Simulation summary

When the reaction PhMe* → cyclo[C(CH2)CHCHCHCHCH]* + H* on Mo(110) is calculated with harmonic transition-state theory on rev-vdW-DF2 (remark: this method missed its lab check on barriers), the log10(k_1/s⁻¹), forward step, T = 200 °C is 11.4, the log10(k_1/s⁻¹), forward step, T = 300 °C is 11.7, the log10(k_1/s⁻¹), forward step, T = 400 °C is 11.9, the log10 of the reverse reaction rate per site in s⁻¹ at unit coverages and 300 °C is 4.2 and the log10 of the reactive sticking probability at 300 °C is 0.0.
When single rhenium adatom on suspended monolayer MoSe2 (1H polytype) without defects (at the saddle point for penetration through the sheet) is calculated with r2SCAN+rVV10, the absolute out-of-plane displacement from the sheet mid-plane is 2.28 Å, the Bader effective charge of Re, positive for electron loss is 0.40 e, the Hirshfeld atomic spin moment, Re is 1.88 Bohr magnetons, the total magnetization is 3 Bohr magnetons, the shortest Re–Se distance d_min is 2.32 Å and the shortest Re–Mo distance d_min is 2.45 Å.
When interstitial H in amorphous Ga2O3 (180-atom sample no. 2) is calculated with HISS + transition-state theory with r2SCAN prefactors (remark: a learned potential made the glass; the activation energy is too high, to judge by measurements), the log₁₀(D / cm² s⁻¹) in charge state +1 at 100 °C is -18.3, the log₁₀(D / cm² s⁻¹) in charge state +1 at 200 °C is -14.6, the log₁₀(D / cm² s⁻¹) in charge state +1 at 300 °C is -12.3 and the log₁₀(D / cm² s⁻¹) in charge state +1 at 400 °C is -10.6.
We ran RPBE on interstitial N at the coincidence interface of B20 CoSi(001) with Ti-terminated TiN(111) (one solute atom per 1.15 nm², matched at 6:15 surface cells, rotated by 0°, TiN strained by 1.5% and -2.4%) (remark: the same calculation in r2SCAN missed its lab check; an idealized interface, with no sites tried inside the TiN; the interface was relaxed in a higher electronic state; the conductor would break within itself first) and found that its Rice-Wang strengthening energy per solute atom (positive = strengthening, negative = embrittling), solute remaining on the TiN surface is -1.88 eV.
When the reaction CH3Cl* → CH3* + Cl* on Si-terminated IrSi(011) (axes b < a < c) is calculated with RPBE//rev-vdW-DF2 (remark: not checked against measurements), the Δ_rE for separately adsorbed species is -2.02 eV.
We ran r2SCAN+rVV10 on adsorbed NH3 on a-Si2N2O with coverages of 1.7 nm⁻² NH2, 3.4 nm⁻² OH and 3.4 nm⁻² NH (associative (non-dissociative) adsorption at 0.85 nm⁻²) (remark: one small patch, and a learned potential made the glass; the surface is metastable, as it has a lower form) and found that its Bader net charge on the adsorbed molecule or its fragments is 0.08 e and its E_vac(after adsorption) − E_vac(before adsorption) is -0.25 eV.
When Hf0.5Zr0.5O2, tetragonal, S.G. P42/nmc, 6.25% of cation sites occupied by Ge (Hf15Zr15Ge2O64 SQS supercell, one configuration, matched to the polar phase's (111) plane at +1% biaxial strain, own lowest-energy orientation) is calculated with r2SCAN+rVV10 (remark: the tetragonal cell is distorted, and is tetragonal only on average), the effective coordination number (ECN) of O is 3.0 and the average bond length l_av of O is 2.091 Å.
When an H atom (neighbours In at 1.81 Å (which has 5 O), In at 1.88 Å (4 O); nearest O at 2.61 and 2.64 Å) at an O vacancy holding two H (charge 0; as two H on metals; the missing O was bonded to 4 In; nearest metals In at 2.1 Å, In at 2.2 Å, In at 2.3 Å, In at 2.3 Å and In at 3.4 Å) in a-InGaZnO (In:Ga:Zn = 10:1:1) is calculated with HSE06 on r2SCAN geometries (remark: such values missed their lab check, which had only other elements; a learned potential made the glass), the ²H NMR quadrupolar coupling parameter C_Q is 0.076 MHz and the asymmetry parameter of the nuclear quadrupole interaction is 0.15.